Calculated properties

Q: What does DFT-HSE06 give for CdH2SeBr2 in Cmc21?
A: The calculated minimum direct energy gap is 4.02 eV and the calculated SOC-corrected band gap is 3.90 eV.

Q: What does DFT-HSE06 give for triclinic Ba9Ta2N12 in P-1?
A: The calculated minimum direct energy gap is 2.23 eV, the calculated SOC-corrected band gap is 2.20 eV and the calculated direct gap Eg,dir with spin-orbit coupling included is 2.22 eV.

Q: What does DFT-HSE06 give for Sr6Sc2Al4O15 in C2?
A: The calculated minimum direct energy gap is 5.82 eV and the calculated SOC-corrected band gap is 5.78 eV.

Task: estimate the r²SCAN+rVV10 result for Cs2H4TeO6 in C2/c.
Answer: calculated minimum direct energy gap 3.59 eV and calculated SOC-corrected band gap 3.60 eV